We ran r2SCAN+rVV10 with independent particles and HSE06's gap, where absorption reaches 1 per μm on LaRbTe4 (P4/nbm) (gap: HSE06, wavelength: 589, thickness: 500) (remark: by direct transitions alone, 0.91 eV above the indirect gap) and found that its E(α = 1 μm⁻¹) is 1.91 eV.

When CaAgP (Pnma) (gap: HSE06, wavelength: 589, thickness: 500) is calculated with r2SCAN with independent particles and HSE06's gap, where absorption reaches 1 per μm, the E(α = 1 μm⁻¹) is 1.41 eV.

When AgBiCl2Se (Cmcm) (gap: HSE06, wavelength: 589, thickness: 500) is calculated with r2SCAN+rVV10 with independent particles and HSE06's gap, where absorption reaches 1 per μm, the E(α = 1 μm⁻¹) is 2.67 eV.

When Ag2Cl5Pd (P-1) (gap: HSE06, wavelength: 589, thickness: 500) is calculated with r2SCAN with independent particles and HSE06's gap, where absorption reaches 1 per μm (remark: by direct transitions alone, 0.06 eV above the indirect gap), the E(α = 1 μm⁻¹) is 0.69 eV.

When Br6In2Ti (P4/mnc) (gap: HSE06, wavelength: 589, thickness: 500) is calculated with r2SCAN+rVV10 with independent particles and HSE06's gap, where absorption reaches 1 per μm (remark: by direct transitions alone, 0.35 eV above the indirect gap), the E(α = 1 μm⁻¹) is 2.04 eV.

When Cl8NbSi (C2/m) (gap: HSE06, wavelength: 589, thickness: 500) is calculated with r2SCAN+rVV10 with independent particles and HSE06's gap, where absorption reaches 1 per μm, the E(α = 1 μm⁻¹) is 3.43 eV.

We ran r2SCAN+rVV10 with independent particles and HSE06's gap, where absorption reaches 1 per μm on As2O3 (arsenic trioxide) (Fdd2) (gap: HSE06, wavelength: 589, thickness: 500) and found that its E(α = 1 μm⁻¹) is 4.65 eV.

When N5SiTh2Y (P4/ncc) (gap: G0W0, wavelength: 589, thickness: 500) is calculated with r2SCAN with independent particles and G0W0's gap, where absorption reaches 1 per μm (remark: by direct transitions alone, 0.12 eV above the indirect gap), the E(α = 1 μm⁻¹) is 3.11 eV.

We ran r2SCAN with independent particles and HSE06's gap, where absorption reaches 1 per μm on anti-Ruddlesden–Popper Ca4As2O (I4/mmm) (gap: HSE06, wavelength: 589, thickness: 500) (remark: by direct transitions alone, 0.26 eV above the indirect gap) and found that its E(α = 1 μm⁻¹) is 2.21 eV.

We ran r2SCAN+rVV10 with independent particles and HSE06's gap, where absorption reaches 1 per μm on orthorhombic lithium gallium selenide (gap: HSE06, wavelength: 589, thickness: 500) and found that its E(α = 1 μm⁻¹) is 3.34 eV.

When Ca2MgP2 (Pnma) (gap: HSE06, wavelength: 589, thickness: 500) is calculated with r2SCAN with independent particles and HSE06's gap, where absorption reaches 1 per μm, the E(α = 1 μm⁻¹) is 2.38 eV.

We ran r2SCAN+rVV10 with independent particles and HSE06's gap, where absorption reaches 1 per μm on PdCl3 (palladium trichloride) (C2/c) (gap: HSE06, wavelength: 589, thickness: 500) (remark: by direct transitions alone, 0.19 eV above the indirect gap) and found that its E(α = 1 μm⁻¹) is 1.47 eV.

We ran PBEsol with independent particles and HSE06's gap, where absorption reaches 1 per μm on Ba3Ho4O9 (R32) (gap: HSE06, wavelength: 589, thickness: 500) and found that its E(α = 1 μm⁻¹) is 4.93 eV.

We ran r2SCAN+rVV10 with independent particles and HSE06's gap, where absorption reaches 1 per μm on Sb2Se2Sn5Te6 (P-3m1) (gap: HSE06, wavelength: 589, thickness: 500) and found that its E(α = 1 μm⁻¹) is 0.45 eV.

When monoclinic promethium oxide (gap: HSE06, wavelength: 589, thickness: 500) is calculated with PBE with independent particles and HSE06's gap, where absorption reaches 1 per μm (remark: by direct transitions alone, 0.29 eV above the indirect gap), the E(α = 1 μm⁻¹) is 5.53 eV.

When F2LiLuO (P21/c) (gap: HSE06, wavelength: 589, thickness: 500) is calculated with r2SCAN with independent particles and HSE06's gap, where absorption reaches 1 per μm (remark: by direct transitions alone, 0.39 eV above the indirect gap), the E(α = 1 μm⁻¹) is 6.92 eV.

When Br6RbRu (R-3m) (gap: HSE06, wavelength: 589, thickness: 500) is calculated with r2SCAN+rVV10 with independent particles and HSE06's gap, where absorption reaches 1 per μm (remark: by direct transitions alone, 0.25 eV above the indirect gap), the E(α = 1 μm⁻¹) is 1.04 eV.

We ran r2SCAN with independent particles and HSE06's gap, where absorption reaches 1 per μm on Ca2CoH5 (I4mm) (gap: HSE06, wavelength: 589, thickness: 500) (remark: by direct transitions alone, 0.23 eV above the indirect gap) and found that its E(α = 1 μm⁻¹) is 1.47 eV.

When Rb2LiIrF6 (Fm-3m) (gap: HSE06, wavelength: 589, thickness: 500) is calculated with r2SCAN with independent particles and HSE06's gap, where absorption reaches 1 per μm, the E(α = 1 μm⁻¹) is 4.77 eV.

We ran r2SCAN+rVV10 with independent particles and HSE06's gap, where absorption reaches 1 per μm on LiAg2SbS3 (Cc) (gap: HSE06, wavelength: 589, thickness: 500) (remark: by direct transitions alone, 0.46 eV above the indirect gap) and found that its E(α = 1 μm⁻¹) is 2.74 eV.

We ran r2SCAN with independent particles and HSE06's gap, where absorption reaches 1 per μm on CuLaS2 (P21/c) (gap: HSE06, wavelength: 589, thickness: 500) and found that its E(α = 1 μm⁻¹) is 2.28 eV.

When PbCO3 (lead carbonate) (R3m) (gap: own, wavelength: 589, thickness: 500) is calculated with r2SCAN+rVV10 with independent particles and r2SCAN+rVV10's gap, where absorption reaches 1 per μm (remark: by direct transitions alone, 0.16 eV above the indirect gap), the E(α = 1 μm⁻¹) is 4.04 eV.

We ran r2SCAN with independent particles and HSE06's gap, where absorption reaches 1 per μm on F2HfO6Ta2 (Cm) (gap: HSE06, wavelength: 589, thickness: 500) (remark: by direct transitions alone, 0.69 eV above the indirect gap) and found that its E(α = 1 μm⁻¹) is 5.40 eV.

We ran r2SCAN with independent particles and HSE06's gap, where absorption reaches 1 per μm on ordered Ga0.5Al0.5GeTe (R3m) (gap: HSE06, wavelength: 808, thickness: 500) (remark: 0.53 eV above the gap) and found that its E(α = 1 μm⁻¹) is 1.66 eV.

We ran r2SCAN+rVV10 with independent particles and HSE06's gap, where absorption reaches 1 per μm on Ba2O6ScV (Fm-3m) (gap: HSE06, wavelength: 589, thickness: 500) (remark: by direct transitions alone, 0.30 eV above the indirect gap) and found that its E(α = 1 μm⁻¹) is 3.01 eV.